Crystal & Symmetry & Functional & Color coordinate L* & Redness (a*) & CIELAB b* & Chroma in the CIE L*a*b* colour space \\
\hline
ZrNb3C4 & No. 166 & r²SCAN & 66 & 7 & 4 & 8 \\
Zr4Cu2C & No. 227 & r²SCAN & 74 & 9 & 2 & 9 \\
C18H8N5S2 & P21/m & r²SCAN+rVV10 & 54 & 8 & 21 & 23 \\
MgIn5Se8 & No. 216 & r²SCAN+rVV10 & 55 & -2 & -7 & 7 \\
CuAg9 & Cmmm & r²SCAN & 97 & 0.00 & 11 & 11 \\
ordered LaPd2In0.5Al0.5 & No. 164 & r²SCAN & 69 & 10 & 3 & 11 \\
Y4Ni4Ga & No. 12 & r²SCAN & 79 & 0.00 & 2 & 2 \\
MoCoP & No. 189 & r²SCAN & 77 & 1 & 1 & 1 \\
Y5GaTe4 & No. 87 & r²SCAN+rVV10 & 64 & -1 & 5 & 6 \\
MgCo4Ga11 & No. 10 & r²SCAN & 75 & 0.00 & -1 & 1 \\
La4Al13 & C2/m & r²SCAN & 84 & 0.00 & 0.00 & 0.00 \\
Mg2RhPt & P4/mmm & r²SCAN & 83 & 1 & 6 & 6 \\
Mg6Pt5Ag & No. 10 & r²SCAN & 84 & 2 & 1 & 2 \\
Y5AsSe4 & No. 71 & r²SCAN & 57 & 39 & 27 & 47 \\
Hf5Sn3O & No. 193 & r²SCAN & 76 & -1 & 3 & 3 \\
ordered In0.75Ga0.25Bi & No. 215 & r²SCAN+rVV10 & 79 & 1 & 4 & 4 \\
Sc5AgAu4 & No. 123 & r²SCAN & 63 & 17 & 4 & 17 \\
Y2Rh3CuGe4 & No. 115 & r²SCAN & 74 & 6 & 8 & 10 \\
Zr2CuGa3 & No. 69 & r²SCAN & 75 & 1 & 3 & 4 \\
Rh2SiSb & No. 31 & r²SCAN & 76 & -1 & 1 & 1 \\
La3SnO & No. 65 & r²SCAN+rVV10 & 76 & 0.00 & 4 & 4 \\
Zr2PdPt & No. 38 & r²SCAN & 77 & 1 & 6 & 6 \\
NaTlTe2 & No. 187 & r²SCAN+rVV10 & 56 & 15 & -1 & 15 \\
YPdSn & No. 189 & r²SCAN & 71 & 2 & -2 & 3 \\
Ni2RuIr2 & No. 71 & r²SCAN & 90 & 0.00 & 2 & 2 \\
HfZr2Ir2PdAl3 & No. 38 & r²SCAN & 79 & -3 & 2 & 3 \\
Ca2ZnAl6 & No. 12 & r²SCAN & 86 & 1 & 0.00 & 1 \\
Hf6ZnSn2 & No. 189 & r²SCAN & 78 & -3 & 8 & 9 \\
MnNbS4 & No. 12 & r²SCAN+rVV10 & 69 & -1 & 6 & 6 \\
Pd7Ge2Te & No. 139 & r²SCAN & 79 & -1 & 6 & 6 \\
La2AgAl4Si3 & No. 115 & r²SCAN & 81 & 1 & 3 & 3 \\
Nb4ZnC2 & No. 63 & r²SCAN & 76 & 1 & 2 & 3 \\